SevenNet-l3i5 (machine-learned potential) run on CdPbF₄ (P4/mmm, no. 123), uniaxially strained by +3% along [110] finished: E_strain = 4.152 meV/atom, σ (uniaxial, tension positive) = 2.856 GPa
LDA run on Zn₆MnV (P4/mmm, no. 123), (001) plane strained biaxially by -0.8% finished: DOS within ~0.2 eV of EF = 0.414 states/eV per atom, electron spin polarization in an energy window around EF = 6.55 %, largest atomic spin magnetic moment = 1.990 μB, E_strain = 1.115 meV/atom, average in-plane stress (tensile positive) = -1.528 GPa
PBEsol run on Ga₂Pt₃Ti₃B (Amm2, no. 38) finished: calculated Eg = 0.0 eV
LDA run on ReNbS₂Te₂ (Pmn2₁, no. 31), (001) plane strained biaxially by -1.2% finished: V/N = 21 Å³/atom
rev-vdW-DF2 run on Ge₂InGaTe₅ (P3m1, no. 156), (0001) plane strained biaxially by +2.25% finished: V/N = 29 Å³/atom
PBEsol run on NiFe₃ (Pm3̄m, no. 221), lattice fixed to that of Fe₃Pt finished: mean nearest-neighbour distance = 2.597 angstrom, mean bond length between the Ni site and its 12 nearest neighbours = 2.597 angstrom
PBE run on Sc4In3N7 (R-3m), R-3m order with 43% unlike pairs finished: V/N = 12 Å³/atom
optB88-vdW run on ScB₇N₈ (Imm2, no. 44) (remark: doubtful: it includes the strain energy of another functional's geometry) finished: ΔHf = -0.9 eV/atom